Calculated properties

[transition-state theory on r²SCAN+rVV10 (no better than guessing on published processes)] bare copper(111) versus amorphous HfO₂, OH coverage 6.7 nm⁻², initial uptake of tetrakis(ethylmethylamido)hafnium with no inhibitor, at 10 Pa precursor (remark: this method missed its lab check on sticking probabilities; first steps on ideal surfaces, not a film's selectivity; one patch of a glass that a learned potential made; this approach missed its lab check on selectivity; uptake on Cu(111) may be too high; uptake on HfO2 may be too high): log10 of the uptake selectivity for Cu(111) over HfO₂ (ratio of rates) at 150 °C = 0.0, log10 of the uptake selectivity for Cu(111) over HfO₂ (ratio of rates) at 250 °C = 0.0, log10 of the uptake selectivity for Cu(111) over HfO₂ (ratio of rates) at 350 °C = 0.0